Calculated properties

At the r2SCAN+rVV10 level, a-Si3C2 (density 2.417 g/cm³) (remark: a learned potential made the glass) shows a clamped-ion relative permittivity of 11.7 and a relative permittivity ε_r (static) of 17.5.
According to HSE06, interstitial F in amorphous TeO2 (mean over sites) (remark: this method failed its lab check; a learned potential made the glass) has a charge-state transition level (0/1−) referenced to the VBM of 0.79 eV and a charge-state transition level (0/1−) under the CBM of 3.14 eV.
According to r2SCAN+rVV10, a-Ge–Si–Se (12 at.% Ge, 15 at.% Si and 73 at.% Se) (remark: a learned potential made the glass; this method failed its lab check; its conductivities tend to be low) has an AF thermal conductivity at 100 K of 0.123 W/mK, an AF thermal conductivity at 150 K of 0.131 W/mK, an AF thermal conductivity at 200 K of 0.135 W/mK, an AF thermal conductivity at 250 K of 0.137 W/mK, an AF thermal conductivity at 400 K of 0.140 W/mK and an AF thermal conductivity at 500 K of 0.141 W/mK.
At the r2SCAN+rVV10 level, amorphous Ti88Ta12 oxide (remark: a learned potential made the glass; this method failed its lab check; its conductivities tend to be low) shows an AF thermal conductivity at 600 K of 1.30 W/mK.
At the r2SCAN+rVV10 level, a-Ga–Ge–As–Se (17 at.% Ga, 26 at.% Ge, 26 at.% As and 31 at.% Se) (remark: a learned potential made the glass) shows a vibrational specific heat (harmonic, T = 500 K) of 0.327 kJ/(kg K) and a vibrational specific heat (harmonic, T = 600 K) of 0.329 kJ/(kg K).
At the r2SCAN+rVV10 level, a-Hf-La-O-N (cation ratio Hf:La = 74:26, N/(N+O) = 0.27) (remark: a learned potential made the glass) shows a vibrational specific heat (harmonic, T = 500 K) of 0.308 kJ/(kg K) and a vibrational specific heat (harmonic, T = 600 K) of 0.317 kJ/(kg K).
According to r2SCAN+rVV10, amorphous zinc gallium indium oxide (Zn0.38Ga0.35In0.27O1.31) (remark: a learned potential made the glass) has a vibrational specific heat (harmonic, T = 100 K) of 0.202 kJ/(kg K), a vibrational specific heat (harmonic, T = 150 K) of 0.291 kJ/(kg K), a vibrational specific heat (harmonic, T = 200 K) of 0.358 kJ/(kg K), a vibrational specific heat (harmonic, T = 250 K) of 0.408 kJ/(kg K), a vibrational specific heat (harmonic, T = 300 K) of 0.444 kJ/(kg K) and a vibrational specific heat (harmonic, T = 400 K) of 0.489 kJ/(kg K).
According to HSE06, carbon at the oxygen position (CO) in a-AlMgO (atomic ratio Al:Mg:O = 28.6:14.3:57.1) (remark: this method failed its lab check; a learned potential made the glass) has a standard deviation of the (+2/+1) charge transition level above the VBM across sites of 0.42 eV, a standard deviation of the (+1/0) charge transition level above the VBM across sites of 0.45 eV, a standard deviation of the (0/-1) charge transition level above the VBM across sites of 0.63 eV, a standard deviation of the (-1/-2) charge transition level above the VBM across sites of 0.24 eV, a standard deviation of the (+2/0) charge transition level above the VBM across sites of 0.36 eV and a standard deviation of the (+1/-1) charge transition level above the VBM across sites of 0.39 eV.